DFT results

[DFT-HSE06] tetragonal ZrO2, boron incorporated on the zirconium sublattice (BZr) (remark: the host's gap may be too narrow; not checked against measurements): transition level above valence band (+3/-1) = 1.73 eV, transition level below conduction band (+3/-1) = 4.01 eV
[r2SCAN with HSE06 band edges] c-In2O3, cobalt at an interstitial site (Co_i) (remark: a lower state may be missing; less sure for a partly filled d or f shell; an unsure finite-size correction; the host's gap may be too narrow): transition level above valence band (+3/+2) = 1.04 eV, transition level below conduction band (+3/+2) = 1.56 eV
[DFT-HSE06] HfZrO4 (space group Pc), Pt on Hf's site, net spin 0 μB at charge 0 and 1 μB at charge -1: transition level above valence band (0/-1) = 2.89 eV, transition level below conduction band (0/-1) = 2.73 eV
[dielectric-dependent range-separated hybrid r2SCAN] intralayer Mo_i in freestanding 1L-MoS2 (2H, biaxial strain ε = +2%) (remark: such values missed their lab check): transition level above valence band (+1/0) = 0.57 eV, transition level below conduction band (+1/0) = 1.66 eV, transition level relative to the vacuum level (+1/0) = -5.93 eV
[r2SCAN+rVV10 with HSE06 band edges + a polaron self-interaction correction] h-BN (space group P63/mmc), Ga on B's site (remark: may be too deep; the host's gap may be too narrow): transition level above valence band (+1/0) = 0.58 eV, transition level below conduction band (+1/0) = 4.93 eV
[DFT-r2SCAN] a-In-Ga-Zn-O (In:Ga:Zn = 3:1:2) containing an O_i defect, site forming a peroxide in charge state 0, one O bonded to Ga (1.89 Å) and In (2.25 Å), the other to two In (2.29 and 2.31 Å) (remark: a learned potential made the glass; not checked against measurements, and a related check on crystals missed; one site in one model): transition level above valence band (0/-2) = 0.50 eV
[r2SCAN+rVV10 with HSE06 band edges] InP, tungsten at an interstitial site (W_i) (remark: a lower state may be missing; spin-orbit coupling matters here, and is left out; less sure for a partly filled d or f shell): transition level above valence band (+2/+1) = 0.86 eV, transition level below conduction band (+2/+1) = 0.55 eV
[dielectric-dependent range-separated hybrid r2SCAN] OH on S's site in free-standing monolayer 1T-HfS2 (remark: depends on the cell's size; such values missed their lab check): transition level above valence band (0/-1) = 2.31 eV, transition level below conduction band (0/-1) = 0.74 eV, transition level relative to the vacuum level (0/-1) = -5.18 eV
[r2SCAN+rVV10] Sn adatom defect in free-standing monolayer WS2 (2H phase) (remark: such values missed their lab check): transition level above valence band (+2/+1) = -0.33 eV, transition level below conduction band (+2/+1) = 2.30 eV, transition level relative to the vacuum level (+2/+1) = -6.28 eV, transition level above valence band (+1/0) = 0.85 eV, transition level below conduction band (+1/0) = 1.12 eV, transition level relative to the vacuum level (+1/0) = -5.10 eV
[HISS] Si, substitutional tantalum impurity (TaSi), μ_tot(q = 0) = 1 μB, μ_tot(q = -1) = 2 μB (remark: this method missed its lab check): transition level above valence band (0/-1) = 1.02 eV, transition level below conduction band (0/-1) = 0.39 eV [expt.: Si (Fd-3m): defect level below the conduction band = 0.22 eV (for Ta, acceptor)]
[DFT-r2SCAN] GaP, hydrogen at an interstitial site (H_i), most stable geometry for each charge state (remark: not checked against measurements): transition level above valence band (+1/-1) = 1.02 eV, pressure coefficient of the transition level's height above the valence band (+1/-1) = -29 meV/GPa, pressure coefficient of the transition level's depth below the conduction band (+1/-1) = 10 meV/GPa
[DFT-r2SCAN] AlN, pair made of magnesium incorporated on the aluminum sublattice and a nitrogen vacancy (MgAl–VN), most stable geometry for each charge state (remark: not checked against measurements): transition level above valence band (+2/+1) = 0.60 eV, pressure coefficient of the transition level's height above the valence band (+2/+1) = -29 meV/GPa, pressure coefficient of the transition level's depth below the conduction band (+2/+1) = 71 meV/GPa
[r2SCAN+rVV10 with HSE06 band edges] 2H-MoSe2, chlorine at an interstitial site (Cl_i) (remark: a lower state may be missing): transition level above valence band (+1/-1) = 0.32 eV, transition level below conduction band (+1/-1) = 1.08 eV
[DFT-HSE06] B_In defect in a free-standing InSe monolayer (remark: a charge is only barely stable; such values missed their lab check): transition level above valence band (+1/0) = 0.01 eV, transition level below conduction band (+1/0) = 2.26 eV, transition level relative to the vacuum level (+1/0) = -6.43 eV
[DFT-HSE06] O_ads on free-standing monolayer puckered GeS (remark: the same atoms are lower as another defect; one charge is never the lowest in HSE06 (negative U); such values missed their lab check): transition level above valence band (0/-1) = 2.43 eV, transition level below conduction band (0/-1) = 0.03 eV, transition level relative to the vacuum level (0/-1) = -3.16 eV
[dielectric-dependent range-separated hybrid r2SCAN] substitutional Cl on the Se site in freestanding 2H-WSe2 monolayer (remark: such values missed their lab check): transition level above valence band (+1/0) = 1.60 eV, transition level below conduction band (+1/0) = 0.98 eV, transition level relative to the vacuum level (+1/0) = -4.17 eV, transition level above valence band (0/-1) = 2.28 eV, transition level below conduction band (0/-1) = 0.30 eV, transition level relative to the vacuum level (0/-1) = -3.49 eV